Calculated properties

[r2SCAN on HSE06 geometries] c-Si, point defect Au_{Si}, charge +1, spin 1, about Cs symmetry, nucleus: Si with 4 Si at 2.34 to 2.36 Å, 3.88 Å from the atom with the most spin, mean of 2 alike (remark: the ground state is unsure): local spin population from Voronoi analysis = 0.036 electrons